Task: estimate the HSE06 ΔSCF on r²SCAN+rVV10 geometries result for a surface Al atom (bonded to 5 O, and to O of the adsorbate; 3.4 Å below the adsorbate-free surface's top heavy atom) beside intact adsorbed H2O on OH-terminated amorphous Al$_{2}$O$_{3}$ (7.2 OH nm⁻²) (0.90 nm⁻² coverage) (remark: one small patch, and a learned potential made the glass; the surface is metastable, as it has a lower form).
Answer: E$_{B}$(Al 2p3/2) − E$_{B}$(substrate Al 2p3/2) 0.09 eV